DFT results

HF-mediated aqueous cleavage of the Hf-O bond, doped/mixed HfO2 cluster model Hf(OH)3-OZr(OH)3, plus 3 explicit H2O, etchant conc. 1 M, route beginning with attachment of the incoming group to the metal by ωB97M-V/C-PCM//B3LYP-D4 (remark: this method missed its lab check; the change with temperature is unreliable; the metal has fewer neighbors than in many solids, so may react far more easily than its film; the metal may hold too few waters; ωB97M-V's barriers on metals are below measured ones; forms with a further bridge, which can be much lower, were left out) → per-bond log10 TST rate (rate in s⁻¹) for 1 M etchant at T = 80 °C 3.6
clean Cu(100) surface, Cl atom (in Cl2HSi; bonded to Si) of reacted SiHCl3 (split into Cl2HSi (on Cu) and Cl (on Cu)), adsorbate coverage of 0.99 per nm² by PBEsol ΔSCF on r2SCAN+rVV10 geometries (remark: not checked against measurements; other products may be lower) → ΔBE(Cl 2p3/2) vs. Cl bonded to Si in SiHCl3(g) (adsorbate-free surface work function Φ added) -2.93 eV
rearranged form of amorphous InGaZnO4 with OH, then modified (added HF: 5.2 per nm²), recoil ejection of Zn(OH2) from the surface, kick along the outward normal to the group Zn(OH2) as a whole, which has 2 Zn-O and 2 Zn-F bonds to the surface and whose Zn lies 2.09 Å below the highest atom, 1.16 nm² cell at 0 K by r2SCAN (remark: a learned potential made the glass) → mean length of its Zn-O bonds to the surface before the kick 1.99 Å, mean length of its Zn-F bonds to the surface before the kick 2.04 Å, r(Zn–O) within the group, before the kick 2.09 Å, mean O-H bond length within the group before the kick 0.98 Å, sum of Bader charges over the group's atoms prior to recoil 1.46 e, pre-recoil Bader charge QB of the Zn that receives the kick 1.40 e
α-Al2O3 in R-3c, vanadium atom occupying an Al lattice site, spin magnetic moments of 1 and 2 μB in charge states +1 and 0, respectively by HSE06 (remark: such values missed their lab check) → photoluminescence linewidth at 0 K for recombination of a conduction-band electron with the defect in charge state +1 0.80 eV, emission linewidth at 0 K for hole capture by the 0 charge state 0.73 eV
Mo in Im-3m, interstitial-substitutional C-S pair (S on the Mo site), supercell: 108 sites, separation: 3.69 Å, shared host neighbors: none, Mo neighbors of C: 6 by r2SCAN (remark: not checked against measurements; the interaction reaches far, so further shells and periodic images may matter) → Eb (positive if bound) 0.240 eV
rutile SnO2 in P4_2/mnm, N atom occupying an O lattice site, spin magnetic moments of 2 and 1 μB in charge states +3 and +2, respectively by DD-r2SCAN (remark: it has rearranged away from the named sites; one charge is never the lowest (negative U); from an extrapolated curve; such barriers missed their lab check, and real ones can be far lower) → classical barrier for electron capture at charge state +3 (configuration-coordinate diagram) 0.14 eV
Mo/o-Hf0.5Zr0.5O2/Mo stack in short circuit ((001)-oriented Pca2_1 film, (110)-oriented metal), N = 8 cation planes, ordered solid solution, bcc Mo coherently strained to the film, abrupt single-domain slab, polarization measured from cubic Fm-3m fluorite, P along bottom→top, one O atom inserted between cation planes 1 and 2 from the bottom, one O per 79 Å² in-plane, neutral cell, planes indexed from the interface the polarization points away from by r2SCAN+rVV10 (remark: not checked against measurements; the defect may be spread over several sites) → avg. cation Bader charge, cation plane no. 1 2.50 e, avg. cation Bader charge, cation plane no. 2 2.66 e, avg. cation Bader charge, cation plane no. 3 2.67 e, avg. cation Bader charge, cation plane no. 4 2.67 e, avg. cation Bader charge, cation plane no. 5 2.67 e, avg. cation Bader charge, cation plane no. 6 2.67 e
non-crystalline In–Ga–Zn oxide with [In]:[Ga]:[Zn] = 2:3:1, O atom (bonded to 2 In and 1 Ga at 1.83 to 2.19 Å), quenched sample no. 6, free of defects by r2SCAN (remark: such values missed their lab check; a learned potential made the glass) → oxygen-17 quadrupolar coupling C_Q 5.50 MHz, EFG tensor asymmetry 0.30
interstitial O in amorphous In-Ga oxide (In:Ga = 1:1), at a site where it rests at charge 0 as a peroxide ion, with O bonded to Ga at 1.89 Å, In at 2.21 Å, and O bonded to In at 2.15 Å, Ga at 2.27 Å, In at 2.37 Å by DD-PBE0 (remark: a learned potential made the glass; not checked against measurements, and a related check on crystals missed; a single hole may be bound too weakly; one site in one model) → Ec − ε(0/−) 1.54 eV, Ec − ε(−/2−) 1.67 eV, ε(0/−) − Ev 1.97 eV, ε(−/2−) − Ev 1.84 eV
antipolar o-Hf0.5Zr0.5O2 (Pbca) with 12.5% La cation substitution compensated by 3.12% vacancies on the O sublattice, lattice-matched to the polar phase's (111) plane under 0% biaxial strain, own minimum-energy orientation, cation disorder from a single Hf14Zr14La4O62 SQS by r2SCAN (remark: not checked against measurements) → energy relative to the polar orthorhombic Pca2_1 film 1.3 meV per formula unit
clean Si(100)-p(2×2) with buckled dimers, band of the antisymmetric Hf-Cl stretch of Cl bonded to Hf (mixed with the motion of the slab's own bonds; one mode per cell) at the reacting site after the step HfCl3* → HfCl2* + Cl* (earlier: HfCl4 dissociates at its bond to Cl), 1.2 nm² per periodic cell by rev-vdW-DF2 (remark: the product may have lower forms; less sure, as it couples to atoms that were held) → band position (harmonic approximation) 389 cm-1
β-Ga2O3, Zn atom occupying a Ga lattice site adjacent to a S atom occupying an O lattice site, charge +1, on the O site with 3 Ga at 1.84 to 1.94 Å and the Ga site with 6 O at 1.94 to 2.07 Å, atom: S with 1 O at 1.71 Å, 2 Ga at 2.24 to 2.38 Å and 1 Zn at 2.65 Å, part of the defect by PBEsol ΔSCF on r2SCAN geometries (remark: such values missed their lab check, which had only other elements) → S 2p core-level binding energy shift relative to substitutional S on the O site in charge state 0 2.35 eV
reaction Co(iPr-amd)2(g) + 2/3 Si3H8(g) → CoSi2(s) + 2 CH3CH(CH3)NCCH2(g) + 2 CH3CN(g) + C2H4(g) + 17/3 H2(g), iPr-amd: N,N'-diisopropylacetamidinate by ωB97M-V with measured sublimation enthalpies and rev-vdW-DF2's formation energy of the solid (remark: this method missed its lab check) → reaction enthalpy at 298 K 4.05 eV
AlN in P63mc, N vacancy at the perfect basal screw dislocation, Burgers vector 1/3⟨11-20⟩, line along ⟨11-20⟩, core structure: shuffle set, in the middle of a six-membered ring, one defect per 12.4 Å of line by r2SCAN → distance from the dislocation core center to the most stable site, q = +1 1.6 Å, ΔV/V (Voronoi) of its most favorable site in the clean core (q = +1) 3.4 %
La2O3 in the amorphous state, reaction La-O + H2 → La-H + H-O of one molecule with one La-O bond, at one 2.39 Å bond picked for a low transition state and for a low product, with the attacked La bonded to 6 O, and the leaving O to 3 La at angles of 105° and 106° to the bond, at the transition state by r2SCAN+rVV10 (remark: a learned potential made the glass; the attacked bond doesn't fully break) → imaginary frequency ν‡ with the rest of the glass network frozen 428 cm-1, separation between the La under attack and the departing O 2.51 Å, La(attacked)–H(attacking, from the molecule) distance 2.55 Å, distance between the molecule's attacking and transferred hydrogen atoms 0.89 Å, interatomic distance between the departing O and the migrating H 1.46 Å
amorphous ternary oxide containing gallium and zinc in a mole ratio of 5 to 1, O atom (of a hydroxyl; neighbours Ga at 1.84 Å (which has 4 O), Ga at 1.95 Å (5 O); H at 0.977 Å; 0.98 Å from the defect) at interstitial H (charge +1; as a hydroxyl; nearest metals Ga at 2.4 Å, Ga at 2.4 Å, Ga at 2.8 Å, Zn at 2.9 Å and Ga at 3.0 Å), spectrum broadened by 1 eV, photon energies calibrated using the experimental ZnO peak by LAK with a full core hole on r2SCAN geometries (remark: not checked against measurements; a learned potential made the glass) → X-ray absorption cross-section σ at O K-edge peak 1 of 2 1.41 Mb, X-ray absorption cross-section σ at the 2nd of 2 O K-edge peaks 0.67 Mb
Mg_3 on O-terminated TiN(111), O filling every site of the next N layer, lowest-lying isomer found, unreacted with the support by PBEsol (remark: the same calculation in r2SCAN+rVV10 missed its lab check; an idealized termination) → binding energy per atom relative to isolated adatoms (positive = bound) -0.24 eV, energy required to detach a single atom from the cluster onto the bare surface as an isolated adatom -0.20 eV, E/atom above the bulk metal -0.67 eV, average binding energy per atom of the supported cluster, free-atom reference (positive = bound) 2.39 eV
amorphous ternary oxide containing indium and zinc in a mole ratio of 1 to 5, Zn atom (bonded to 4 O; 3.23 Å from the defect) at an O vacancy holding one H (charge -1; as H on metal; the missing O was bonded to 1 In and 3 Zn; nearest metals Zn at 1.6 Å, Zn at 1.9 Å, In at 2.1 Å, Zn at 2.5 Å and Zn at 3.1 Å) by r2SCAN (remark: such values missed their lab check; a learned potential made the glass; it may ionize in a larger cell; metals trap two of the electrons, and in HSE06 such forms are almost never as stable as charge +1) → ⁶⁷Zn NMR quadrupolar coupling parameter C_Q -15.8 MHz, EFG tensor asymmetry 0.65
rearranged form of bare monoclinic HfO2(001), then modified (O replaced by 2 Cl: 2.8 per nm²), recoil ejection of HfCl from the surface, kick along the outward normal to the group HfCl as a whole with ligands that it shared with its neighbours, which has 5 Hf-O, 1 Hf-Cl and 1 Cl-Hf bonds to the surface and whose Hf lies 3.62 Å below the highest atom, 1.06 nm² cell at 0 K, one trajectory after a recoil of 25.31 eV, the departing fragment being the kicked atoms with any ligands that hung on them, less any that have broken away by r2SCAN molecular dynamics → kinetic energy associated with the fragment's normal velocity at 10.66 fs 23.13 eV, kinetic energy associated with the fragment's normal velocity at 22.89 fs 19.37 eV, kinetic energy associated with the fragment's normal velocity at 36.2 fs 16.05 eV, kinetic energy associated with the fragment's normal velocity at 48.23 fs 13.65 eV, kinetic energy associated with the fragment's normal velocity at 63.84 fs 10.99 eV, kinetic energy associated with the fragment's normal velocity at 80.13 fs 9.26 eV
gas-phase ligand-exchange reaction SiBr4 + SiCl4 → SiBr3Cl + SiBrCl3 by ωB97M-V//ωB97X-D3(BJ) → quantum tunnelling correction factor at 100 °C from the Eckart model for the highest transition state 1, quantum tunnelling correction factor at 200 °C from the Eckart model for the highest transition state 1, quantum tunnelling correction factor at 300 °C from the Eckart model for the highest transition state 1, quantum tunnelling correction factor at 400 °C from the Eckart model for the highest transition state 1
amorphous In-Ga-Zn oxide (In:Ga:Zn = 3:2:1), Ga atom (with a share of the trapped electrons; neighbours O at 1.83, 1.88 and 1.95 Å; nearest metal In at 2.63 Å; 2.48 Å from the defect) at an O vacancy (charge 0; the missing O was bonded to 1 In, 1 Ga and 1 Zn; nearest metals Zn at 2.1 Å, In at 2.3 Å, Ga at 2.5 Å, Ga at 2.6 Å and Zn at 3.2 Å) by LAK ΔSCF on r2SCAN geometries (remark: not checked against measurements; a learned potential made the glass) → Ga 2p core-level binding energy shift relative to the Ga average in the defect-free film -0.28 eV
RuCl2(CO)3 adsorbed on Ru(0001) with a precoverage of 3.9 C2H5 nm⁻², slab cell with a surface area of 1.02 nm² by RPBE//rev-vdW-DF2 (remark: the same calculation in rev-vdW-DF2 missed its lab check on clean surfaces) → chemisorption or physisorption energy (negative if bound) -1.35 eV
amorphous ternary oxide containing gallium and zinc in a mole ratio of 1 to 5, H atom (neighbours Zn at 1.58 Å (which has 2 O), Ga at 1.85 Å (4 O); nearest O at 2.48 and 2.56 Å) at an O vacancy with one H 2.4 Å away (charge 0; as H on metal; the missing O was bonded to 1 Ga and 3 Zn; the metals nearest to the vacant site are Ga at 1.7 Å, Zn at 2.1 Å, Zn at 2.1 Å, Zn at 2.5 Å and Ga at 3.2 Å) by HSE06 on r2SCAN geometries (remark: a learned potential made the glass; this form is never the stable one in HSE06) → s-orbital spin population in the atom's PAW sphere 0.010 electrons
outward hopping of atomic S at the W(100) facet, S coverage 1.2 nm⁻², outward, lowest-energy site at 2.15–4.3 Å depth → lowest-energy surface site by rev-vdW-DF2 (remark: not checked against measurements; a host atom moved far off its site; the saddle leads to a state with a displaced host atom; not the effective barrier, as the route passes a lower minimum that would trap the atom) → transition-state energy relative to the initial state, excluding zero-point energy 0.53 eV
Y2Si2O7 in the amorphous state, reaction Si-O + HF → Si-F + H-O of one molecule with one Si-O bond, mean value for 2 representative bonds by r2SCAN+rVV10 (remark: barely checked against measurements; a learned potential made the glass; probably about 0.2 eV too low, to judge by coupled cluster on molecules; the search is unsure in glasses with a metal; many such bonds gave no path; at some sites a higher saddle may lie on the way; at some sites it includes the molecule's move from another atom, where it may react more easily; at some sites the H passes by way of another atom) → activation energy Ea from the lowest-energy pre-reaction state at the bond 1.31 eV
non-crystalline In–Ga–Zn oxide with [In]:[Ga]:[Zn] = 1:2:1, O atom (bonded to 2 Ga and 1 Zn; 3.94 Å from the defect) at interstitial H (charge -1; as a hydroxyl; nearest metals Ga at 2.5 Å, In at 2.7 Å, In at 3.0 Å, Ga at 3.1 Å and Zn at 3.1 Å) by r2SCAN (remark: not checked against measurements; a learned potential made the glass; it may ionize in a larger cell; metals trap two of the electrons, and in HSE06 such forms are almost never as stable as charge +1; without the cell's charged background, about 0.2 eV higher per unit of positive charge; with the core hole its sign may differ) → O 1s BE shift (initial state only) vs. mean O BE of the defect-free film -0.30 eV, ΔEB(O 1s, initial state) with respect to the same site in the defect-free cell -0.05 eV
4H-SiC in P63mc, Sc on Si's site next to interstitial F, 4H polytype, charge -2, Cs symmetry by HSE06 at r2SCAN's lattice → interatomic distance d_F–Si from the defect F, averaged over 2 adjacent Si atoms 1.901 Å
Ir(hfac)(CO)2* → Ir(CF3C(O)CC(CF3)O)(CO)2* + H* on Ir(211) + 4.4 Al/nm², 1.82 nm² cell, hfac: hexafluoroacetylacetonate by rev-vdW-DF2 (remark: this method missed its lab check on clean surfaces' barriers; the barrier may be too high, as the path starts above the reactants' lowest state) → transition-state energy referenced to the vapor-phase reactant -4.08 eV
the aqueous oxidation of the Ge-Sn bond of GeH2(OH)-SnH3 (a cluster model of GeSn) by peracetic acid, 3 further explicit waters, etchant at 1 mol/L, one-step oxidation by r2SCAN-D4/SMD//B3LYP-D4 (remark: this method missed its lab check; another saddle is lower in this method) → Gibbs energy of activation at 25 °C taken as the largest increase from the reactants or any preceding minimum 87.7 kJ/mol, per-bond log10 TST rate (rate in s⁻¹) for 1 M etchant at T = 25 °C -2.6
rhombohedral perovskite LaAlO3, La vacancy defect adjacent to a N atom occupying an O lattice site, charge +1, C1 symmetry, further mode above the host's phonon bands: the 2nd highest of 3, largest on an O with 2 Al and 2 La as neighbours by r2SCAN → harmonic wavenumber ν̃ 804 cm-1
VN in P-6m2, vacancy-mediated Sn diffusion, on the V sublattice, in a pair with one V vacancy by RPBE on r2SCAN geometries (remark: not checked against measurements; a structure wasn't relaxed in its final electronic state; activation energies built on it missed their lab check) → migration energy in the (001) plane 2.56 eV, upper bound on the 3D migration barrier 2.77 eV, maximum saddle-point energy of the dopant-moving jumps, with the lowest dopant–vacancy pair as zero 1.40 eV
amorphous ternary oxide containing indium and zinc in a mole ratio of 1 to 2, O atom (bonded to 4 Zn; 3.49 Å from the defect) at an O vacancy holding one H (charge +1; as H on metal; the missing O was bonded to 1 In and 3 Zn; nearest metals Zn at 1.9 Å, Zn at 1.9 Å, In at 2.4 Å, Zn at 2.8 Å and In at 3.0 Å) by HSE06 on r2SCAN geometries (remark: such values missed their lab check; a learned potential made the glass; includes a lasting rearrangement of the glass) → oxygen-17 quadrupolar coupling C_Q -1.69 MHz